DFT results

Calculations on the gas-phase dissociative ionization e⁻ + W(O)H → WH⁺ + O + 2 e⁻ with CCSD(T)//ωB97X-D3(BJ) (remark: not checked against measurements; a large triples correction) yield a thermochemical threshold at 0 K of 15.16 eV.
Calculations on O interstitial at the (111) CTB in Si [Fd$\bar{3}$m] (charge state 0, relative to its most stable bulk site) with HSE06 on r2SCAN geometries (VASP) (remark: not checked against measurements) yield a site energy at 0.0 Å from the fault center with 2 Si neighbors of -0.017 eV.
With PBEsol, we obtain for polar orthorhombic (Pca21) Hf0.5Zr0.5O2 with Ca on 3.12% of the cation sites and compensating vacancies on 1.56% of the O sites ((001) film at +3% biaxial strain, one quasi-random Zr16Hf15CaO63 cell, single domain, axis 1 the long one and 3 along the polarization as counted from fluorite) (remark: not checked against measurements) a C$_{44}$ of 72 GPa, a C$_{55}$ of 42 GPa and a C$_{66}$ of 79 GPa.
With r2SCAN-D4//ωB97X-D3(BJ), we obtain for gaseous MoH4⁺ (quartet, rearranged, cation of: molybdenum tetrahydride) (remark: the doublet is spin-contaminated, so the true gap may differ much) an electronic energy of the doublet relative to the quartet of 0.32 eV.
Calculations on interstitial H in amorphous In-Zn oxide (In:Zn = 2:1) (charge -1, with H bonded to Zn at 1.97 Å, In at 1.98 Å, Zn at 2.03 Å, and 2.47 Å from the nearest O) with r²SCAN (remark: a learned potential made the glass; this method's wavenumbers just missed their lab check) yield a highest harmonic wavenumber of H of 1154 cm⁻¹ and a net charge on H by Bader partitioning of -0.49 e.
Calculations on a Zn atom (bonded to 5 O; to 6 O without the defect; 2.28 Å from the defect) at interstitial H (charge -1; as a hydroxyl; nearest metals Zn at 2.2 Å, Zn at 2.3 Å, In at 2.5 Å, In at 2.6 Å and In at 2.7 Å) in a-InGaZnO$_4$ obtained at a quenching rate of 270 K ps⁻¹ with r²SCAN (remark: not checked against measurements; a learned potential made the glass; metals trap two of the electrons, and in HSE06 such forms are almost never as stable as charge +1; includes a lasting rearrangement of the glass; without the cell's charged background, about 0.2 eV higher per unit of positive charge; with the core hole its sign may differ) yield a Zn 1s BE shift (initial state only) vs. mean Zn BE of the defect-free film of 0.03 eV and a change in the atom's initial-state Zn 1s binding energy on introducing the defect of 0.20 eV.
Calculations on an O atom (bonded to 1 In and 2 Ga; to 2 In and 2 Ga without the defect; 2.83 Å from the defect) at an O vacancy (charge 0; the missing O was bonded to 2 In and 1 Ga; nearest metals Ga at 1.5 Å, In at 1.7 Å, In at 2.7 Å, Ga at 3.1 Å and Ga at 3.2 Å) in amorphous In-Ga oxide (In:Ga = 1:1) with r²SCAN (remark: not checked against measurements; a learned potential made the glass; with the core hole its sign may differ) yield an O 1s BE shift (initial state only) vs. mean O BE of the defect-free film of 0.64 eV and a change in the atom's initial-state O 1s binding energy on introducing the defect of 0.10 eV.
With r²SCAN, we obtain for a Zn atom (bonded to 4 O; 3.46 Å from the defect) at an O vacancy holding one H (charge +1; as H on metal; the missing O was bonded to 2 In and 2 Zn; nearest metals Zn at 1.8 Å, In at 2.2 Å, In at 2.4 Å, Zn at 2.6 Å and Zn at 3.0 Å) in amorphous indium zinc oxide with an atomic In:Zn ratio of 1:3 (remark: not checked against measurements; a learned potential made the glass; without the cell's charged background, about 0.2 eV higher per unit of positive charge; with the core hole its sign may differ) a Zn 1s BE shift (initial state only) vs. mean Zn BE of the defect-free film of 0.02 eV and a change in the atom's initial-state Zn 1s binding energy on introducing the defect of -0.03 eV.
With r2SCAN+rVV10, we obtain for orthorhombic Pca2_1 ZrO$_2$ doped with Si on 6.25% of the cation sites, with uncompensated vacancies on 3.12% of the O sites (zero external stress, random alloy modelled by one Zr$_{30}$Si$_2$O$_{62}$ SQS) a mean Born charge of silicon of 3.59 e, a mean Born charge of zirconium of 5.26 e and a mean Born charge of oxygen of -2.66 e.
With rev-vdW-DF2, we obtain for trimethyl(pyrrolidino)silane adsorbed on W(110), with half a layer of O in threefold hollows (2×1) (undissociated, 0.88 molecules/nm²) a shortest bond from adsorbate H to surface W of 2.19 Å.
Calculations on a single interstitial Sn atom in a-SiO$_2$ (q = +1, mean over supercells) with r²SCAN (remark: a learned potential made the glass) yield a Bader net charge q$_B$ of Sn at the top of the migration barrier of 0.86 e, a total magnetic moment at the transition state of migration of 1 μB, a distance between Sn and the closest neighboring atom in the activated state of migration of 2.37 Å and a saddle-point strain energy of the amorphous network during migration of 0.70 eV.
With scalar-relativistic ωB97M-V, we obtain for an isolated pair of neutral He and Bi atoms (lowest electronic state found, head-on collision, by centre-of-mass energy) (remark: not checked against measurements) a minimum approach distance at an energy of 300 eV of 0.500 Å, a minimum approach distance at an energy of 1000 eV of 0.3156 Å and a minimum approach distance at an energy of 3000 eV of 0.1904 Å.
With HSE06 (relaxed in HSE06), we obtain for one added water molecule (whole or as two hydroxyls) in amorphous In-Zn oxide (In:Zn = 1:2) (at a site beside a void where it rests at charge 0 as two hydroxyls, with O bonded to In at 2.12 Å, In at 2.20 Å, and O bonded to Zn at 1.99 Å, In at 2.25 Å, In at 2.33 Å) (remark: a learned potential made the glass; not checked against measurements, and a related check on crystals missed; one site in one model) an energy of two hydroxyls relative to the intact molecule of -0.17 eV.
Calculations on a free-standing (01-11) film of 3 cation layers cut from hexagonal (P-3m1) La2O3 (bare slab, Miller indices for a 3.9 × 3.9 × 6.1 Å cell) with one-shot HSE06 on r2SCAN+rVV10 orbitals and geometries (remark: not checked against measurements) yield a specific surface energy (mean of both faces) of 0.69 J/m2 and an energy relative to the bulk hexagonal (P-3m1) phase of 392.9 meV per cation.
Calculations on a polar Pca2_1 Hf$_{0.5}$Zr$_{0.5}$O$_2$(001) slab between the (110) faces of two molybdenum electrodes shorted together (8 cation planes thick, ordered alloy, bcc Mo strained to fit the film, abrupt single-domain model, polarization counted from cubic fluorite, polarized from bottom to top, with one O vacancy between cation planes 4 and 5 from the bottom, on a site that is threefold in the bulk, one per 79 Å², neutral cell) with r2SCAN+rVV10 (remark: not checked against measurements) yield an uncorrected E$_{vac}$ relative to O$_2$ at 0 K of 6.80 eV, a defect-induced Bader electron gain of the bottom electrode's own atoms of 0.02 and a number of electrons donated by the defect to the top electrode's own atoms (Bader analysis) of 0.03.
Calculations on the reaction N-AlMe(OiPr)* + H → N-Al(OiPr)* + CH4 (ligand's removal by a hydrogen atom; following N-H* + AlMe2(OiPr) → N-AlMe(OiPr)* + CH4; the grafted Al is bonded to one N and one NH2 of the surface) on AlN(10$\bar{1}$0) surface terminated by one NH$_2$ per top-layer Al and one H per top-layer N (surface cell area 0.93 nm²) with r2SCAN+rVV10 (remark: not checked against measurements) yield a pre-reaction adsorption energy, negative when bound of -0.26 eV, a net reaction energy including product desorption, from separated reactants to separated products of -1.25 eV, a reaction energy from separated reactants to adsorbed products, before desorption of -1.44 eV and an E$_{des}$ (product) of 0.19 eV.